Calculated properties

We ran HSE06, on the structure from r2SCAN+rVV10, of the electrons alone, at long wavelengths on HfSnS3 [P21/c] and found that its birefringence Δn calculated with HSE06 is 0.168 and its index of refraction calculated with HSE06 is 2.962.